{"formula": "unmodified copper (111)", "case": "ordered monolayer of the alcohol C4H10O (R-OH → RO* + ½ H2, R = butyl)", "xc": "BEEF-vdW on rev-vdW-DF2 geometries", "remark": "this kind of calculation missed its lab check", "optimal packing density among 3.64, 4.55 and 5.21 (lowest energy per molecule) [molecules/nm²]": 3.64}